First-principles data

formula & space group & functional & remark & result & experimental value \\
\hline
KNaV2O6 & C2/c & HSE06 & - & electronic part of the relative permittivity (ε$_{el}$) 2.97; refr. index 1.72; refractive index anisotropy (Δn) 0.139; optical reflectivity at photon energies below E$_{g}$ 0.070; electronic part of the polarisability (α$_{el}$) 14.0 Å³ per formula unit & - \\
hexagonal Ba$_{3}$Ta$_{6}$Si$_{4}$O$_{26}$ & #189 & r²SCAN & - & electronic part of the relative permittivity (ε$_{el}$) 3.83; lattice contribution to the static dielectric constant 51.6; refr. index 1.96; refractive index anisotropy (Δn) 0.138; optical reflectivity at photon energies below E$_{g}$ 0.105; electronic part of the polarisability (α$_{el}$) 63.3 Å³ per formula unit & - \\
SrAl2Se4 & Cccm & r2SCAN and r2SCAN+rVV10 & - & electronic part of the relative permittivity (ε$_{el}$) 4.98; lattice contribution to the static dielectric constant 3.63; refr. index 2.23; refractive index anisotropy (Δn) 0.152; optical reflectivity at photon energies below E$_{g}$ 0.145; electronic part of the polarisability (α$_{el}$) 25.3 Å³ per formula unit & - \\
Ba5Re3O15Cl & P63cm & HSE06 & - & electronic part of the relative permittivity (ε$_{el}$) 3.45; refr. index 1.86; refractive index anisotropy (Δn) 0.058; optical reflectivity at photon energies below E$_{g}$ 0.090; electronic part of the polarisability (α$_{el}$) 43.7 Å³ per formula unit & - \\
tetragonal K$_{2}$SrP$_{4}$O$_{12}$ & #82 & r²SCAN & - & electronic part of the relative permittivity (ε$_{el}$) 2.35; lattice contribution to the static dielectric constant 3.55; refr. index 1.53; refractive index anisotropy (Δn) 0.020; optical reflectivity at photon energies below E$_{g}$ 0.044; electronic part of the polarisability (α$_{el}$) 20.8 Å³ per formula unit & - \\
cubic Ca$_{4}$As$_{2}$Se & #227 & r2SCAN and r2SCAN+rVV10 & - & electronic part of the relative permittivity (ε$_{el}$) 5.11; lattice contribution to the static dielectric constant 3.90; refr. index 2.26; refractive index anisotropy (Δn) 0.000; optical reflectivity at photon energies below E$_{g}$ 0.149; electronic part of the polarisability (α$_{el}$) 31.3 Å³ per formula unit & - \\
triclinic NaEu(C$_{2}$O$_{4}$)(SO$_{3}$)·3H$_{2}$O & #2 & PBEsol+U & - & electronic part of the relative permittivity (ε$_{el}$) 2.76; lattice contribution to the static dielectric constant 3.57; refr. index 1.66; refractive index anisotropy (Δn) 0.070; optical reflectivity at photon energies below E$_{g}$ 0.062; electronic part of the polarisability (α$_{el}$) 19.6 Å³ per formula unit & - \\
trigonal ZnMnSe$_{2}$ & #156 & HSE06 & - & electronic part of the relative permittivity (ε$_{el}$) 5.70; refr. index 2.39; refractive index anisotropy (Δn) 0.009; optical reflectivity at photon energies below E$_{g}$ 0.168; electronic part of the polarisability (α$_{el}$) 13.9 Å³ per formula unit & - \\
hexagonal actinium tribromide & #176 & HSE06 & - & electronic part of the relative permittivity (ε$_{el}$) 3.72; refr. index 1.93; refractive index anisotropy (Δn) 0.066; optical reflectivity at photon energies below E$_{g}$ 0.101; electronic part of the polarisability (α$_{el}$) 15.1 Å³ per formula unit & - \\
Ba3Mo2O6N2 & R-3m & r²SCAN & has imaginary modes & electronic part of the relative permittivity (ε$_{el}$) 3.93; refr. index 1.98; refractive index anisotropy (Δn) 0.132; optical reflectivity at photon energies below E$_{g}$ 0.109; electronic part of the polarisability (α$_{el}$) 26.2 Å³ per formula unit; highest polar longitudinal optical phonon frequency 1051 cm-1 & - \\
monoclinic Fe$_{2}$Ti$_{2}$O$_{7}$ & #12 & HSE06 & - & electronic part of the relative permittivity (ε$_{el}$) 4.75; refr. index 2.18; refractive index anisotropy (Δn) 0.130; optical reflectivity at photon energies below E$_{g}$ 0.138; electronic part of the polarisability (α$_{el}$) 17.9 Å³ per formula unit & - \\
orthorhombic LiDyO$_{2}$ & #62 & r²SCAN & - & electronic part of the relative permittivity (ε$_{el}$) 3.56; lattice contribution to the static dielectric constant 10.8; refr. index 1.89; refractive index anisotropy (Δn) 0.111; optical reflectivity at photon energies below E$_{g}$ 0.094; electronic part of the polarisability (α$_{el}$) 5.43 Å³ per formula unit & - \\
rhombohedral Ba$_{2}$NiTeO$_{6}$ & #166 & r2SCAN+U and HSE06 & has imaginary modes & electronic part of the relative permittivity (ε$_{el}$) 3.84; lattice contribution to the static dielectric constant 12.6; refr. index 1.96; refractive index anisotropy (Δn) 0.047; optical reflectivity at photon energies below E$_{g}$ 0.105; electronic part of the polarisability (α$_{el}$) 16.2 Å³ per formula unit & - \\
trigonal CaZnCoF$_{6}$ & #163 & HSE06 & - & electronic part of the relative permittivity (ε$_{el}$) 2.17; refr. index 1.47; refractive index anisotropy (Δn) 0.036; optical reflectivity at photon energies below E$_{g}$ 0.036; electronic part of the polarisability (α$_{el}$) 7.83 Å³ per formula unit & - \\
rhombohedral Cs$_{4}$CaNi$_{3}$F$_{12}$ & #166 & HSE06 & - & electronic part of the relative permittivity (ε$_{el}$) 2.34; refr. index 1.53; refractive index anisotropy (Δn) 0.011; optical reflectivity at photon energies below E$_{g}$ 0.044; electronic part of the polarisability (α$_{el}$) 24.7 Å³ per formula unit & - \\
monoclinic LaY$_{3}$S$_{6}$ & #11 & HSE06 & - & electronic part of the relative permittivity (ε$_{el}$) 5.88; refr. index 2.42; refractive index anisotropy (Δn) 0.041; optical reflectivity at photon energies below E$_{g}$ 0.173; electronic part of the polarisability (α$_{el}$) 35.7 Å³ per formula unit & - \\
glaserite-type K$_{3}$NaMo$_{2}$O$_{8}$ & #164 & r²SCAN & - & electronic part of the relative permittivity (ε$_{el}$) 2.65; refr. index 1.63; refractive index anisotropy (Δn) 0.031; optical reflectivity at photon energies below E$_{g}$ 0.057; electronic part of the polarisability (α$_{el}$) 20.1 Å³ per formula unit; highest polar longitudinal optical phonon frequency 955 cm-1 & - \\
orthorhombic cesium monofluorophosphate & #62 & HSE06 & - & electronic part of the relative permittivity (ε$_{el}$) 2.34; refr. index 1.53; refractive index anisotropy (Δn) 0.026; optical reflectivity at photon energies below E$_{g}$ 0.044; electronic part of the polarisability (α$_{el}$) 10.8 Å³ per formula unit & - \\
monoclinic Li$_{3}$Ba$_{2}$TaN$_{4}$ & #15 & r²SCAN & - & electronic part of the relative permittivity (ε$_{el}$) 5.35; lattice contribution to the static dielectric constant 12.0; refr. index 2.31; refractive index anisotropy (Δn) 0.040; optical reflectivity at photon energies below E$_{g}$ 0.157; electronic part of the polarisability (α$_{el}$) 21.8 Å³ per formula unit & - \\
orthorhombic germanium monoselenide & - & r2SCAN and r2SCAN+rVV10 & - & electronic part of the relative permittivity (ε$_{el}$) 12.7; lattice contribution to the static dielectric constant 6.43; refr. index 3.56; refractive index anisotropy (Δn) 0.190; optical reflectivity at photon energies below E$_{g}$ 0.315; electronic part of the polarisability (α$_{el}$) 8.99 Å³ per formula unit & refractive index = 4.25 (at 589 nm) \\
monoclinic SrCa(O$_{2}$)$_{2}$ & #5 & HSE06 & - & electronic part of the relative permittivity (ε$_{el}$) 2.94; refr. index 1.71; refractive index anisotropy (Δn) 0.146; optical reflectivity at photon energies below E$_{g}$ 0.069; electronic part of the polarisability (α$_{el}$) 7.79 Å³ per formula unit & - \\
Co-1212 (Sr$_{2}$YCu$_{2}$CoO$_{7}$) & - & r2SCAN+U and HSE06 & - & electronic part of the relative permittivity (ε$_{el}$) 4.50; lattice contribution to the static dielectric constant 10.6; refr. index 2.12; refractive index anisotropy (Δn) 0.042; optical reflectivity at photon energies below E$_{g}$ 0.129; electronic part of the polarisability (α$_{el}$) 21.5 Å³ per formula unit & - \\
monoclinic La$_{2}$CuMnO$_{6}$ & #12 & r2SCAN+U and HSE06 & - & electronic part of the relative permittivity (ε$_{el}$) 5.75; lattice contribution to the static dielectric constant 18.2; refr. index 2.40; refractive index anisotropy (Δn) 0.088; optical reflectivity at photon energies below E$_{g}$ 0.169; electronic part of the polarisability (α$_{el}$) 17.3 Å³ per formula unit & - \\
orthorhombic MgFe$_{2}$O$_{5}$ & #63 & HSE06 & - & electronic part of the relative permittivity (ε$_{el}$) 7.31; refr. index 2.70; refractive index anisotropy (Δn) 0.573; optical reflectivity at photon energies below E$_{g}$ 0.212; electronic part of the polarisability (α$_{el}$) 14.3 Å³ per formula unit & - \\